When KH2PO3S (space group Cm) is calculated with MS0, the enthalpy of formation is -1.62 eV/atom.
We ran DFT (r2SCAN) on matlockite-type BaFI (space group P4/nmm) and found that its enthalpy of formation is -3.29 eV/atom.
We ran DFT (LDA) on AlRuSc<sub>2</sub> (space group Fm-3m, cubic) and found that its enthalpy of formation is -0.53 eV/atom.
We ran DFT (LDA) on Bi<sub>3</sub>Br<sub>4</sub>S<sub>4</sub>Sb (space group P1, triclinic) (remark: doubtful: it includes the strain energy of another functional's geometry) and found that its enthalpy of formation is -0.69 eV/atom.